According to r2SCAN, gallium-site zinc (Zn_Ga) in orthorhombic perovskite YGaO3 (1 out of 8) has an a of 5.579 Å, a cell parameter along the b axis of 7.532 Å, a lattice constant c of 5.253 Å, a doped-site bond distance d_avg, averaged over the 6 nearest neighbours of 2.037 Å and a relative change in volume per atom of 0.544 %.

According to v2-sregTM, CaSc4Ga5 (space group P4/mmm) has a density of states N(E) averaged over approximately EF ± 0.2 eV of 0.497 states/eV per atom.

According to HSE06, a film with its surfaces parallel to the (010) planes of Ni2SnSb (film thickness ~10 Å, plane indexed on the ordered lattice) has a density of states N(E) averaged over approximately EF ± 0.2 eV of 0.428 states/eV per atom.

According to PBEsol, a neutral vacant rhodium site (Va_Rh) in FeIr2Rh (space group Pmm2) (32-atom host supercell, chemical potentials taken from the elemental phases) (remark: not the ground state) has a formation energy E_f of 2.3 eV.